InAlP (In fraction 0.9375)/In0.4375Al0.125Ga0.4375As heterojunction on a (001) InP substrate; HSE06 + spin-orbit coupling; band offset CBM(second layer) − CBM(first layer) -0.227 eV; band offset VBM(first layer) − VBM(second layer) -0.419 eV; computed band gap Eg of the first layer 1.483 eV; computed band gap Eg of the second layer 0.837 eV
Pmn21 Ag3AsS4(110) on P-1 HfZrO4(101) [baddeleyite (-101)]; r2SCAN+rVV10 with HSE06 band edges; band offset VBM(film) − VBM(substrate) 1.63 eV; band offset CBM(film) − CBM(substrate) -2.15 eV
TiAl3/Cd2SeTe (001) contact; r2SCAN; areal energy density of the interface 0.78 J m-2
GeS on HfS2; HSE06 with r2SCAN's spin-orbit shift; computed band gap Eg of the bottom layer 2.007 eV; computed band gap Eg of the top layer 2.380 eV